First-principles data

1. Al-site Mn at the symmetric tilt grain boundary with (112) boundary plane and [1-10] tilt axis in θ-CuAl2, solute on the Al site 0.9 Å away from the interface plane, boundary area of 0.83 nm² per solute atom: DFT (r2SCAN) (remark: not checked against measurements) segregation energy from a substitutional site in bulk CuAl2 (negative if bound) -0.46 eV